amorphous SiO2 surface bearing 4.1 OH groups per nm², methoxo(methyl)bis(methylcyclopentadienyl)hafnium adsorbed on a full inhibitor layer of (dimethylamino)trimethylsilane (bound by SiMe3(NMe2) + H* → SiC3H9* + C2H7N; 2.8 per nm²), less one molecule per cell,, A = 1.45 nm² per cell by r2SCAN+rVV10 (remark: not checked against measurements; one patch of a glass that a learned potential made; the slab has a lower form) → molecular E_ads, negative for exothermic adsorption -1.00 eV